First-principles data

[DFT-HSE06] Nb4 Ta1 (I4/m, no. 87), titanium on the tantalum site, 1-in-5 replacement: electronic DOS in a window of about ±0.4 eV centered on the Fermi energy = 1.158 states/eV per atom
[DFT-HSE06] Y6NiSn2 (P-62m), neutral Y vacancy (14-fold site), 27-atom cell: electronic DOS in a window of about ±0.4 eV centered on the Fermi energy = 0.813 states/eV per atom
[DFT-HSE06] B2 Na2 Se7 (P-1, no. 2): calculated maximum gap around the Fermi energy = 2.555 eV, calculated gap between the highest occupied and lowest unoccupied levels = 2.555 eV
[r2SCAN+rVV10] Ge3 I2 S2 (C2/m, no. 12), freestanding sheet, 1L: enthalpy of formation = -0.3 eV atom⁻¹
[DFT-PBEsol] Ag4BiSb (F-43m), Ge substituting for Bi, 1 in 4: ΔE_sub = 0.4 eV
[DFT-r2SCAN] SrWO4 (strontium tungsten oxide) (C2/c, no. 15), lutetium on the strontium site, 1-in-4 replacement: net spin magnetization integrated over the cell = 1 μ_B
[HISS] Hf1 Ni1 Rh1 Zn1 (I-4m2, no. 119), molybdenum on the hafnium site, 1-in-8 replacement: electronic DOS in a window of about ±0.4 eV centered on the Fermi energy = 0.290 states/eV per atom
[DFT (LDA)] Mn1 Sc2 Si2 Ti1(001) surface (P-4m2, no. 115), film 21.1 angstroms in thickness: net spin moment = 0.1 μ_B/atom
[DFT-PBEsol] Co1 Hf1 Si1(001) surface (Pnma, no. 62), film 7.0 angstroms in thickness: electronic DOS in a window of about ±0.2 eV centered on the Fermi energy = 0.904 states/eV per atom
[DFT-r2SCAN] FrSnTe3 (P-1), In substituting for Sn, 1 in 6: ΔE_sub = -0.1 eV
[PET-OMat-S (machine-learned potential)] Ge4 N3 P5 (R3, no. 146) (remark: doubtful: the cell and its end members may not have kept one structure): enthalpy of mixing ΔH_mix from the Pa-3 end members GeN2 and GeP2 = 118.8 meV per atom
[vdW-DF3-opt2] Ag4 Zr1 (C2/m, no. 12): electronic DOS in a window of about ±0.4 eV centered on the Fermi energy = 0.443 states/eV per atom
[r2SCAN+SOC] ScIn2S4 (Imma), neutral Sc-on-In antisite (4-fold site), 28-atom cell: electronic DOS in a window of about ±0.4 eV centered on the Fermi energy = 0.387 states/eV per atom
[DFT-r2SCAN] InAl5As5Sb (Pm): cell parameter a = 5.812 angstrom, cell parameter along the b axis = 4.120 angstrom, unit-cell parameter c = 12.38 angstrom
[rVV10] Ga4 S1 Se3 (Pmc2_1, no. 26), neutral vacant gallium site (site 2 of 4), simulation box of 32 atoms (remark: doubtful: the moment doesn't fit the electron count, so bands are partly filled on this k-mesh): net spin magnetization integrated over the cell = 0.582 μ_B, highest spin moment of any atom = 0.127 μ_B
[DFT-r2SCAN] Al2 As5 Ga3(100) surface (I-4m2, no. 119), film 4.0 angstroms in thickness: calculated minimum direct band gap = 2.069 eV; vs measured: Al0.40Ga0.60As (alloy, F-43m): band gap = 1.92 eV (film, 296 K, band-edge photoluminescence peak energy, composition by AES)
[DFT-r2SCAN] Ti3GaC (C2/m): shortest interatomic distance = 2.099 angstrom
[PBEsol+DMFT] Ni4 O8 Sr1 (R-3m, no. 166): maximum dynamically screened moment of a d shell in the paramagnetic state = 1.681 μ_B, maximum equal-time d-shell moment = 1.775 μ_B
[DFT-r2SCAN] S4 V5 (I4/m, no. 87), ruthenium on the vanadium site (7-fold site), with 20% ruthenium: cell parameter a = 8.863 angstrom, unit-cell parameter c = 3.272 angstrom, average distance from the dopant site to its 7 nearest neighbors = 2.487 angstrom, ΔV_atom/V_atom = 1.708 %
[DFT-PBEsol] Ag4 Al1 Au5 (P4/mmm, no. 123): electronic DOS in a window of about ±0.4 eV centered on the Fermi energy = 0.272 states/eV per atom
[DFT-HSE06] Ru1 Si1 Ta1(010) surface (P2_1/m, no. 11), film 7.4 angstroms in thickness (remark: doubtful: it includes the strain energy of another functional's geometry): surface formation energy = 3.0 J/m^2
[DFT-HSE06] Ag1 Al2 Cu4(100) surface (I4/mmm, no. 139), film 6.0 angstroms in thickness (remark: doubtful: it includes the strain energy of another functional's geometry): surface formation energy = 1.4 J/m^2
[PBEsol+DMFT] Ba2 Ni1 P1 (R3m, no. 160): maximum dynamically screened moment of a d shell in the paramagnetic state = 0.057 μ_B, maximum equal-time d-shell moment = 0.902 μ_B, effective mass enhancement = 1.087
[HSEsol] IrB (iridium monoboride) (Pnma, no. 62), (010) slab, film 5.7 angstroms in thickness (remark: doubtful: it includes the strain energy of another functional's geometry): surface formation energy = 2.6 J/m^2